Simulation summary

An H atom (neighbours In at 1.86 Å (which has 5 O), In at 1.90 Å (5 O); nearest O at 2.35 and 2.46 Å) at an O vacancy holding one H (charge 0; as H on metal; the missing O was bonded to 3 In and 1 Ga; nearest metals In at 1.8 Å, In at 1.9 Å, In at 2.5 Å, In at 3.3 Å and In at 3.4 Å) in In-Ga-Zn oxide (amorphous, 4:1:1 metal atomic ratio) was studied in HSE06 on r2SCAN geometries (remark: not checked against measurements; a learned potential made the glass; it may ionize in a larger cell; this form is never the stable one in HSE06), where its isotropic ¹H hyperfine coupling equals 13.7 MHz, its principal ¹H hyperfine value (smallest in size) equals 12.4 MHz, its principal ¹H hyperfine value (middle in size) equals 13.0 MHz and its principal ¹H hyperfine value (largest in size) equals 15.5 MHz.

amorphous HfO2 with 1.7 Cl per nm² put in place of OH, relative to a starting surface with 6.7 OH per nm² (surface area of 1.20 nm² per cell) was studied in HSE06//r2SCAN+rVV10 (remark: a rebuilt layer, which a real surface needn't reach; one patch of a glass that a learned potential made), where its highest occupied level of the slab (relative to vacuum) equals -7.06 eV and its lowest unoccupied level of the slab (relative to vacuum) equals -1.62 eV.

Within r2SCAN+rVV10, the ligand transfer O* + CCl4 → O-CCl3* + Cl*, which hands Cl to a top Sn atom (originally bonded to 5 O) on clean rutile SnO2(110) surface (surface area of 1.29 nm² per cell) (remark: not checked against measurements; sensitive to the slab's thickness; the saddle covers only part of the step; the saddle may be that of another motion) is found to have an activation barrier (from the adsorbed state) of 0.51 eV, a transition-state energy (relative to the separated reactants) of -0.44 eV and an overall barrier (largest rise from any state to a later one) of 0.51 eV.

the gas-phase dissociation ZrCl3(OCH2CF3)⁻ → ZrCl2(OCH2CF3) + Cl⁻ was studied in ωB97M-V//ωB97X-D3(BJ) (remark: not checked against measurements), where its dissociation energy at 0 K equals 2.73 eV.

Within HSE06 (relaxed in HSE06), interstitial H in amorphous In-Zn oxide (In:Zn = 1:3) (153-atom sample no. 6, Fermi level at the conduction band minimum, against ½H2) (remark: a learned potential made the glass; not checked against measurements; includes a lasting rearrangement of the glass) is found to have a formation energy at the most stable site (charge -1, as a hydroxyl beside two trapped electrons) of 0.91 eV.

Within HSE06 ΔSCF on r2SCAN+rVV10 geometries, an O atom (in CO2; bonded to C) of reacted CO2 (inserted into a surface Si-Si bond) on H-covered Si(100)-p(2×1) with all dimers doubly occupied (one H per dimer Si) (surface concentration Γ = 0.85 nm⁻²) (remark: other products may be lower; less sure, as electrons probably drifted into a level that the hole pulls down) is found to have a core-level O 1s binding energy (from the vacuum level of the adsorbate-free surface, calibrated to one measured line) of 535.66 eV.

Within DFT (r2SCAN), an O atom (bonded to 3 In; 3.19 Å from the defect) at an O vacancy holding one H (charge +1; as H on metal; the missing O was bonded to 2 In and 1 Ga; nearest metals Ga at 1.8 Å, In at 2.3 Å, In at 2.7 Å, Zn at 3.2 Å and In at 3.5 Å) in low-density amorphous structure of InGaZnO4 at 4.75 grams per cubic centimetre (remark: not checked against measurements; a learned potential made the glass; without the cell's charged background, about 0.2 eV higher per unit of positive charge; with the core hole its sign may differ) is found to have an initial-state O 1s binding-energy shift (relative to its element's mean in the defect-free film) of -0.12 eV and an initial-state O 1s binding-energy shift (relative to the same atom without the defect) of 0.18 eV.

Interstitial H (charge +1; 2.5 Å into the Si from the interface; nearest its centre are H at 0.0 Å, Si at 1.7 Å and Si at 1.7 Å) in a stack of Si(001)–SiO2 interface model 2 was studied in PBEsol on HSE06 geometries (remark: atoms' shifts narrowly missed their lab check; one small model of the interface), where its initial-state Si 2p binding-energy shift caused by the defect (one atom 4.0 Å from the defect's centre) equals 0.38 eV, its initial-state Si 2p binding-energy shift caused by the defect (one atom 4.1 Å from the defect's centre) equals 0.26 eV and its initial-state Si 2p binding-energy shift caused by the defect (one atom 4.2 Å from the defect's centre) equals 0.30 eV.

Within HSE06 (partly with r2SCAN force constants) + T-matrix and Boltzmann transport, Ir on C's site in 3C-SiC (F-43m) (charge +1, no free-carrier scattering, 1e20 defects/cm³) (remark: the same calculation in r2SCAN missed its lab check on dopants that give free carriers; from a small supercell, whose images affect the defect strongly) is found to have a mean phonon-defect scattering rate from the mass change alone (2 THz) of 4.5 ns⁻¹, a mean phonon-defect scattering rate from the mass change alone (3 THz) of 61 ns⁻¹, a mean phonon-defect scattering rate from the mass change alone (4 THz) of 810 ns⁻¹, a mean phonon-defect scattering rate from the mass change alone (6 THz) of 130 ns⁻¹, a mean phonon-defect scattering rate from the mass change alone (8 THz) of 66 ns⁻¹ and a mean phonon-defect scattering rate from the mass change alone (12 THz) of 78 ns⁻¹.

Within DFT (r2SCAN), an O atom (neighbours Zn at 1.96 Å (which has 4 O), Zn at 2.08 Å (4 O), In at 2.19 Å (6 O), In at 2.30 Å (4 O); 3.78 Å from the defect) at an O vacancy (charge +1; the missing O was bonded to 1 In and 2 Zn; nearest metals Zn at 1.8 Å, In at 2.0 Å, Zn at 2.3 Å, Zn at 3.4 Å and Zn at 3.5 Å) in a-InZnO (In:Zn = 1:1) (remark: a learned potential made the glass; this form is never the stable one in HSE06) is found to have a net s spin on the atom (in its PAW sphere) of 0.004 electrons and a net p spin on the atom (in its PAW sphere) of 0.052 electrons.

Indium-site yttrium in bixbyite In2O3 (In site with C2 symmetry, neutral charge state) was studied in DFT (PBEsol), where its on-site force constant of Y (softest direction) equals 13.7 eV/Å², its on-site force constant of Y (intermediate direction) equals 16.4 eV/Å² and its on-site force constant of Y (stiffest direction) equals 17.9 eV/Å².

Within RPBE//rev-vdW-DF2, the reaction AlH(CH3)2Cl* + Rh(CO)2* → Al(CH3)2Cl* + RhH(CO)2* on Al/Rh-terminated RhAl(110) (remark: a bond is so stretched that an adsorbate may be little more than its pieces; the saddle has no imaginary mode on a rigid slab; the barrier may be far too high, as the path may not begin at the reactant's lowest pose) is found to have an activation barrier from the separately adsorbed reactants of 0.88 eV.

Within DFT-LDA, wz-Al0.67Sc0.33N with a cation-site Y concentration of 8.33% ((0001) thin film under +3% biaxial strain, one quasirandom Al28Sc16Y4N48 supercell, monodomain state) (remark: not checked against measurements; functionals disagree widely) is found to have a piezoelectric constant e33 of 4.58 C/m².

a two-atom system of uncharged P and Cu in free space (lowest state found, E(AB) − E(A) − E(B)) was studied in scalar-relativistic PBE0 (remark: not checked against measurements), where its interaction energy (0.5 Å apart) equals 837.2 eV, its interaction energy (0.6 Å apart) equals 485.1 eV, its interaction energy (0.7 Å apart) equals 275.0 eV, its interaction energy (0.8 Å apart) equals 156.2 eV, its interaction energy (0.9 Å apart) equals 91.93 eV and its interaction energy (1 Å apart) equals 56.16 eV.

Li2CuAs (P6_3/mmc) (at the r2SCAN equilibrium geometry) was studied in LAK + Boltzmann transport with a constant relaxation time (remark: the same calculation in r2SCAN missed its lab check on Hall coefficients for a constant mean free path; so anisotropic that a polycrystal's value can lie far from the mean), where its ordinary weak-field Hall coefficient at 295 K (negative if electron-like) (field along a) equals -60.7 ×10⁻¹⁰ m³/C, its ordinary weak-field Hall coefficient at 295 K (negative if electron-like) (field along c) equals 26.2 ×10⁻¹⁰ m³/C and its ordinary weak-field Hall coefficient at 295 K (negative if electron-like) (averaged over directions) equals -31.8 ×10⁻¹⁰ m³/C.

An O atom (bonded to 3 In and 1 Ga; 3.03 Å from the defect) at interstitial H (charge -1; as H on metal; nearest metals In at 1.8 Å, Zn at 1.9 Å, Ga at 2.7 Å, In at 2.9 Å and In at 3.3 Å) in amorphous In-Ga-Zn oxide (In:Ga:Zn = 3:1:1) was studied in HSE06 on r2SCAN geometries (remark: such values missed their lab check; a learned potential made the glass; usually not the lowest form at this charge; the sign means little, as η is near 1), where its quadrupole coupling C_Q of ¹⁷O equals 2.13 MHz.

Within optB88-vdW//r2SCAN+rVV10, Mo(CO)6 adsorbed on a full inhibitor layer of iodoethane (bound by EtI + H* → C2H5* + HI; 4.5 per nm²) on amorphous Al2O3 with 7.2×10¹⁴ OH/cm² (A = 1.11 nm² per cell) (remark: not checked against measurements; one patch of a glass that a learned potential made; the slab has a lower form) is found to have a molecular adsorption energy (negative if bound) of -0.80 eV.

Within PBE0-D3(BJ)//ωB97X-D3(BJ), the gas-phase ion-pair formation e⁻ + AsHEt → AsEt⁺ + H⁻ + e⁻ (remark: not checked against measurements) is found to have a thermochemical threshold energy at 0 K of 10.70 eV.

Within scalar-relativistic r2SCAN, a two-atom system of uncharged Pt and Au in free space (lowest-energy electronic state found) is found to have an energy of the next electron configuration found above the lowest (0.45 Å apart) of 0.78 eV, an energy of the next electron configuration found above the lowest (0.8 Å apart) of 0.56 eV, an energy of the next electron configuration found above the lowest (0.9 Å apart) of 0.08 eV, an energy of the next electron configuration found above the lowest (1 Å apart) of 0.79 eV, an energy of the next electron configuration found above the lowest (1.1 Å apart) of 0.38 eV and an energy of the next electron configuration found above the lowest (1.2 Å apart) of 0.15 eV.

the 180° domain wall on (010) in polar orthorhombic (Pca21) Hf0.5Zr0.5O2 (with the tetragonal pattern kept and the polar layers shifted by half a cell, cations ordered in planes that alternate along c, at +1% biaxial strain across the polar axis) was studied in HSE06 on r2SCAN+rVV10 geometries (remark: not checked against measurements), where its calculated band gap (of a single domain, on the supercell's k-mesh) equals 5.60 eV, its calculated band gap (with the walls, on the supercell's k-mesh) equals 5.56 eV, its valence band edge relative to a single domain's equals 0.04 eV and its conduction band edge relative to a single domain's equals 0.00 eV.

Within RPBE + Boltzmann transport, 211 MAX phase Ta2AlC (remark: the same calculation in r2SCAN missed its lab check) is found to have a phonon-limited resistivity at 373 K (along a) of 14.3 μΩ cm, a phonon-limited resistivity at 373 K (along c) of 69.6 μΩ cm and a phonon-limited resistivity at 373 K (averaged over directions) of 19.4 μΩ cm.

atomic C adsorbed on Ni-terminated δ-Ni2Si(100) (axes b < a < c) was studied in rev-vdW-DF2 (remark: this method missed its lab check), where its formation energy (against CH4(g) and H2(g)) equals 2.48 eV.

Within ωB97M-V//ωB97X-D3(BJ), gaseous Sc(OMe) (name: methoxoscandium) (remark: not checked against measurements; unsure, as CCSD(T) disagrees; not a one-electron transition, so may not be a spectrum's first strong band) is found to have a vertical ionization energy of 6.12 eV.

gaseous CF2Cl (name: chlorodifluoromethyl radical) was studied in binary-encounter-Bethe (BEB) theory on Hartree-Fock orbitals with an ωB97M-V threshold, where its peak total electron-impact ionization cross section equals 6.18 Å².

The band of the C-H stretch of CH3 bonded to N (mixed with the antisymmetric C-H stretch of CH3 bonded to N; the 2nd highest in wavenumber of 3 such; one mode per cell) at the reacting site after the step N-H* + Hf(NMe2)4 → N-Hf(NMe2)3* + HNMe2 on AlN(10-10), with one NH2 on each top Al and one H on each top N (0.9 nm² cell) was studied in DFT (PBEsol) (remark: the product may have lower forms), where its mean length of the stretching bonds equals 1.113 Å.

Within DFT (r2SCAN), a Zn atom (bonded to 4 O; to 5 O without the defect; 2.18 Å from the defect) at an O vacancy holding two H (charge 0; as two H on metals; the missing O was bonded to 2 In and 1 Zn; nearest metals In at 2.1 Å, In at 2.1 Å, Zn at 2.2 Å, In at 3.2 Å and Zn at 3.2 Å) in In-Ga-Zn oxide (amorphous, 5:1:3 metal atomic ratio) (remark: not checked against measurements; a learned potential made the glass; with the core hole its sign may differ) is found to have an initial-state Zn 1s binding-energy shift (relative to its element's mean in the defect-free film) of 0.21 eV and an initial-state Zn 1s binding-energy shift (relative to the same atom without the defect) of 0.40 eV.

Within DFT (PBEsol), zinc blende AlN with Er on 41.7% of the cation sites (stress-free, one quasi-random Al28Er20N48 cell) (remark: not checked against measurements) is found to have a lattice constant a of 4.702 Å.

2H-WS2 (space group P63/mmc) with Nb replacing 3.12% of the W atoms (5.7×10²⁰ cm⁻³) (layered bulk, neutral dopants in a periodic supercell, undoped r2SCAN+rVV10 lattice parameters, without SOC) was studied in r2SCAN on r2SCAN+rVV10 geometries (remark: not checked against measurements), where its dopant scattering potential for holes (rms matrix element times cell volume, between states 0.57 Å⁻¹ apart and 0.52 eV from the band edge) equals 87 eV Å³.

Within r2SCAN with half a core hole, an O atom (neighbours Ga at 1.81 Å (which has 4 O), Ga at 1.83 Å (4 O), In at 2.19 Å (6 O); 1.63 Å from the defect) at an O vacancy (charge +2; the missing O was bonded to 1 In and 3 Ga; nearest metals In at 2.0 Å, Ga at 2.3 Å, Ga at 2.5 Å, Ga at 2.6 Å and Ga at 2.9 Å) in amorphous In-Ga oxide (In:Ga = 1:1) (remark: such values missed their lab check; a learned potential made the glass) is found to have a shift of the onset of the O K-edge absorption (relative to the same atom without the defect) of -0.08 eV and a shift of the centroid of the O K-edge absorption (relative to the same atom without the defect) of 0.48 eV.

Within ωB97M-V//ωB97X-D3(BJ), the reaction of CuCl with CH3OH to form Cu(CH3O) and HCl in the gas phase (remark: this method missed its lab check on transition metals' reaction enthalpies) is found to have a reaction enthalpy at 298 K of 131.2 kJ/mol, a Gibbs energy of reaction at 100 °C and 1 bar of 131.9 kJ/mol, a Gibbs energy of reaction at 200 °C and 1 bar of 132.0 kJ/mol, a Gibbs energy of reaction at 300 °C and 1 bar of 132.0 kJ/mol and a Gibbs energy of reaction at 400 °C and 1 bar of 132.0 kJ/mol.

Br⁻ formation from gaseous GaBr2I by electron-induced ion-pair dissociation, leaving GaBrI⁺ was studied in B2GP-PLYP-D3(BJ)//ωB97X-D3(BJ) (remark: not checked against measurements), where its thermochemical threshold energy at 0 K equals 7.74 eV.

Within LAK + Boltzmann transport with a constant mean free path, KNa2 (P6_3/mmc) (at the r2SCAN equilibrium geometry) (remark: the same calculation in r2SCAN missed its lab check; a lower, magnetic state may exist) is found to have an apparent carrier density from the size of the mean Hall coefficient at 295 K of 1.91 ×10²² cm⁻³ and a Hall mobility at 295 K per nm of mean free path of 1.41 cm²/(V s).